Computed values

[PBEsol] titanium vanadium tin sulfide (TiVSn2S8) (No. 12): mean atomic volume = 21.0 Å³/atom